First-principles data

TiN on 2.2 nm HfO2 and 0.7 nm SiO2, cap plane with 1 Al and 2 Zr, oxygen plane with 3 vacant, contact plane with 4 vacant, second plane with 2 O / Tsu-Esaki tunnelling with the PBEsol/HSE06 barrier and PBEsol band mass / common logarithm of the gate leakage current per unit area -3.50 A/cm²
MOS structure with HfN gate, 2.5 nm HfO<sub>2</sub> dielectric and 0.4 nm SiO<sub>2</sub> interlayer (2 Al in the capping plane, 2 N in the O plane) / Tsu-Esaki tunnelling with the PBEsol/HSE06 barrier and PBEsol band mass / common logarithm of the gate leakage current per unit area -11.6 A/cm²
WC on 2.2 nm HfO2 and 0.4 nm SiO2, oxygen plane with 1 N, contact plane with 3 Pt / Tsu-Esaki tunnelling with the PBEsol/HSE06 barrier and PBEsol band mass / common logarithm of the gate leakage current per unit area -6.67 A/cm²
TaC electrode on a bilayer dielectric of 2.3-nm-thick HfO<sub>2</sub> and 0.5-nm-thick SiO<sub>2</sub> with 3 nitrogen atom(s) in the oxygen plane and 3 ruthenium atom(s) in the contact plane / Tsu-Esaki tunnelling with the PBEsol/HSE06 barrier and PBEsol band mass / common logarithm of the gate leakage current per unit area -4.87 A/cm²